1. CsSb(PO4)2 [P-3], (10-10) surface, ending in O (out of PO2) over PO (out of PO2) and O: r²SCAN calculated energy gap at the surface 3.47 eV
2. YSnF7 [P21/c], point defect Mg_Y: r²SCAN with HSE06 band edges (remark: further charges may be stable) transition level ε(0/−) measured from the VBM 3.40 eV, transition level ε(0/−) measured down from the CBM 4.27 eV
3. Ag10Si4O13 [P-1], Al on Si's site, site 2i at 0.22 0.58 0.75: r²SCAN with HSE06 band edges (remark: further charges may be stable) transition level ε(0/−) measured from the VBM 0.69 eV, transition level ε(0/−) measured down from the CBM 0.94 eV
4. SbAsTeSe2 [R3m], As vacancy, in the growth that favours it most: r²SCAN+rVV10 with HSE06 band edges formation energy at the VBM for charge state +1 0.82 eV, formation energy at the VBM for charge state 0 0.74 eV, formation energy at the VBM for charge state -1 0.74 eV, formation energy at the VBM for charge state -2 0.74 eV, formation energy at the VBM for charge state -3 0.75 eV
5. Ba2Cd2Sb3 [C2/m], (111) surface plane, Ba-terminated, with Cd beneath, from the bulk band edges: HSE06 ionization potential 3.13 eV
6. Ba2ZnSb2 [Ibam], point defect O_Sb: r²SCAN+rVV10 with HSE06 band edges (remark: further charges may be stable) zero-phonon transition energy for hole capture by the q = -1 defect 0.49 eV, relaxation energy for hole capture in charge state -1 0.29 eV, average phonon energy ⟨ħω⟩ for hole trapping at a defect of charge -1 11 meV, lower bound on the HR factor for hole capture at charge -1 26.3, classical activation barrier to radiationless hole capture at a centre of charge -1 0.03 eV
7. Sr2Zr3O8 [C2/m], point defect O_i: r²SCAN with HSE06 band edges (remark: further charges may be stable) transition level ε(0/2−) measured from the VBM 2.55 eV, transition level ε(0/2−) measured down from the CBM 2.95 eV
8. BaCaZnP2 [Cmc21], point defect H_i: r²SCAN+rVV10 with HSE06 band edges transition level ε(+/−) measured from the VBM 0.80 eV, transition level ε(+/−) measured down from the CBM 0.40 eV
9. YNiSn [Pnma], (101) surface plane, Y-terminated, with YNiSn beneath: r²SCAN electron work function 3.18 eV
10. Ca3SeS2 [P-3m1], point defect N_S, Δμ at the growth limit of lowest defect ΔH_f: r²SCAN with HSE06 band edges E_form (E_F at midgap) 1.35 eV
11. AlSb [F-43m], interstitial H: r²SCAN+rVV10 with HSE06 band edges zero-phonon transition energy for hole capture by the q = 0 defect 1.07 eV, relaxation energy for hole capture in charge state 0 0.35 eV, average phonon energy ⟨ħω⟩ for hole trapping at a defect of charge 0 145 meV, classical activation barrier to radiationless hole capture at a centre of charge 0 0.38 eV, E_em (radiative h⁺ capture, initial charge 0) 0.72 eV, PL band width W(300 K) for hole capture by the 0 state 0.53 eV
12. Sr2IrO4 [I41/acd], dilute point defect B_O: r²SCAN (remark: with a chemical potential of -1.63 eV for the replaced atom) heat of solution ΔH_sol from the pure element 0.73 eV
13. IrSbS [Pbca], As on S's site: r²SCAN with HSE06 band edges number of unpaired spins in charge state 0 1, number of unpaired spins in charge state -1 0.00
14. ferroelectric orthorhombic HfO2, point defect K_i: r²SCAN with HSE06 band edges (remark: further charges may be stable) zero-phonon transition energy for hole capture by the q = 0 defect 4.61 eV, relaxation energy for hole capture in charge state 0 1.22 eV, average phonon energy ⟨ħω⟩ for hole trapping at a defect of charge 0 57 meV, lower bound on the HR factor for hole capture at charge 0 21.4, classical activation barrier to radiationless hole capture at a centre of charge 0 2.36 eV, E_em (radiative h⁺ capture, initial charge 0) 3.39 eV
15. nowackiite (Cu6Zn3As4S12), point defect Va_S, 9b (0.19, 0.13, 0.75): HSE06 (remark: further charges may be stable) transition level ε(+/0) measured from the VBM 0.46 eV, transition level ε(+/0) measured down from the CBM 1.18 eV
16. SrCuScTe2S [Cmcm], (011) surface, ending in Cu over Te: r²SCAN specific surface energy 0.34 J/m²